First-principles data

| Compound | System | Method | Remark | Result |
|---|---|---|---|---|
| Mn diffusion along the Σ9 (221)[1-10] symmetric tilt grain boundary in fcc Cu | - | DFT (r2SCAN) | this method missed its lab check | activation energy including any defect formation (along [1-10]) 0.92 eV; activation energy including any defect formation (along [11-4]) 1.19 eV |
| unsupported 5-cation-layer HfO₂ (101) slab cleaved from the tetragonal P42/nmc phase | indexed on a 3.6 × 3.6 × 5.2 Å cell, with 1 HF taken up on each face per 45 Å² cell | r2SCAN+rVV10 | not checked against measurements | spacing between cation layers 1 and 2 (counted from the surface, mean of both faces) 2.907 Å; spacing between cation layers 2 and 3 (counted from the surface, mean of both faces) 2.927 Å |
| hexafluoroacetylacetone (enol) adsorbed on hydroxylated monoclinic ZrO2(-111), with 4.5 bridging OH per nm² | coverage 0.75 per nm², intact | RPBE-D3//r2SCAN+rVV10 | not checked against measurements; at best metastable, as a reacted form is lower in r2SCAN+rVV10; a bond of the surface opens | adsorption energy (negative if bound) -0.93 eV |
| reaction cyclo[C(CCH)CCHCHCH]* → cyclo[C(C)CCHCHCH]* + CH* on Ni/Si-terminated NiSi(111) | - | RPBE//rev-vdW-DF2 | a much lower path may exist | activation barrier from the adsorbed reactant 2.20 eV |
| OH/H-terminated Si(100)-(2×1), one of each per dimer, with all OH groups on the same side of the dimer row | reaction O-H* + O-MoO2Cl* → (O)2MoO2* + HCl (later ligand exchange; following O-H* + MoO2Cl2 → O-MoO2Cl* + HCl; the grafted Mo is bonded to one O of the surface), 1.18 nm² cell | HSE06-D3(BJ)//r2SCAN+rVV10 | not checked against measurements | reaction energy (to the separated products) 0.76 eV; reaction energy (to the adsorbed products, before desorption) 0.51 eV; desorption energy of the gaseous product 0.25 eV |
| adsorbate-free Mo (110) facet | Cl atom (bonded to Mo, and to Mo of the surface; one of 2 alike) of intact adsorbed MoCl5, coverage 0.89 per nm² | r2SCAN on r2SCAN+rVV10 geometries | may be in another magnetic state; at best metastable, as a reacted form is lower | Bader charge of Cl (ground state) -0.57 e; Bader charge of Cl (with the core hole, counting its charge) -0.05 e; adsorbate's gain of Bader electrons with the core hole (which overstates the charge transfer) 0.66 |
| a-InGaZnO₄ (low density, 4.75 g/cc) | In atom (bonded to 5 O; 3.66 Å from the defect) at an O vacancy holding one H (charge -1; as H on metal; the missing O was bonded to 2 In and 1 Zn; nearest metals Zn at 1.8 Å, In at 2.3 Å, In at 2.3 Å, Ga at 3.2 Å and Ga at 3.7 Å) | DFT (r2SCAN) | such values missed their lab check, which had only other elements; a learned potential made the glass; metals trap two of the electrons, and in HSE06 such forms are almost never as stable as charge +1 | quadrupole coupling C_Q of ¹¹⁵In -162 MHz; field-gradient asymmetry η 0.44 |
| amorphous SiO2 with 4.1 OH per nm² | reaction O-H* + InMe3 → O-InMe2* + CH4 (InMe3 = trimethylindium), 1.45 nm² cell, gas at 10 Pa | transition-state theory on HSE06-D3(BJ)//r2SCAN+rVV10 | r2SCAN+rVV10 missed its lab check on sticking probabilities; one patch of a glass that a learned potential made; the slab has a lower form | log10 of the net rate per site in s⁻¹, ignoring competing reactions (150 °C) 4.3; log10 of the net rate per site in s⁻¹, ignoring competing reactions (250 °C) 4.1; log10 of the net rate per site in s⁻¹, ignoring competing reactions (350 °C) 3.5; log10 of the net rate per site in s⁻¹, ignoring competing reactions (450 °C) 2.9 |
| gaseous Rh(NH2) | name: amidorhodium | B2GP-PLYP-D3(BJ)//ωB97X-D3(BJ) | the singlet is spin-contaminated, so the true gap is probably about twice this | electronic energy of the singlet relative to the triplet 0.22 eV |
| gas-phase DEA pathway of ZnCl(NH₂) with ZnCl⁻ as the ionic fragment and NH₂ as the neutral fragment | - | CCSD(T)//ωB97X-D3(BJ) | not checked against measurements | thermochemical threshold energy at 0 K 1.48 eV |
| AsGaIn≡As• centre near the interface of Al₂O₃ on As-terminated In₀.₅Ga₀.₅As(001) | 1.4 Å into the In0.5Ga0.5As from interface 2, the lower As-terminated (001) face of In0.5Ga0.5As against Al2O3, total charge +1, reaction: As-H + H in a bond of the channel → bare As + H2 | HISS + transition-state theory with a kT/h prefactor | one path at one site in one model; the bonds that change differ from those named; an end point may not be fully relaxed; more than one step, with one saddle converged; the reactants have a lower arrangement; not checked against measurements | log10 of the zero-point-corrected forward rate per second (at 125 °C) -11.9; log10 of the zero-point-corrected forward rate per second (at 400 °C) -1.5 |
| adsorbed CH₂CHCO on Ru(0001) | - | rev-vdW-DF2 | some starts fell apart, so it may be short-lived | net Bader charge on the adsorbate -0.80 e; work function change on adsorption (one adsorbate per 1.02 nm²) -0.34 eV; highest harmonic wavenumber of the adsorbate 3050 cm-1 |
| bare β-Si3N4(0001) | band of the antisymmetric C-H stretch of CH3 bonded to C (6 modes per cell) at the reacting site after the step Hf(NEtMe)4 → Hf(NEtMe)3* + NEtMe*, 1.5 nm² cell | rev-vdW-DF2 | such values missed their lab check in r2SCAN+rVV10; the product may have lower forms | harmonic wavenumber (intensity-weighted mean) 2995 cm-1 |
| amorphous InGaZnO_x (In/Ga/Zn molar ratio 1/1/2) | Ga atom (bonded to 4 O at 1.79 to 1.87 Å), defect-free, quenched sample 1 | LAK on r2SCAN geometries | such values missed their lab check; a learned potential made the glass | quadrupole coupling C_Q of ⁷¹Ga 15.7 MHz |
| WOCl₄ adsorbed on the hydroxylated anatase TiO₂ (001) surface (4.7 terminal OH nm⁻²) | coverage 0.78 per nm², intact | HSE06-D3//r2SCAN+rVV10 | not checked against measurements; the real surface's reconstruction is left out | adsorption energy (negative if bound) -1.24 eV |
| cubic zinc-blende AlN with 6.25% of the cations substituted by B | stress-free, one quasi-random Al45B3N48 cell | r2SCAN+rVV10 | - | volume per cation site 20.17 Å³ |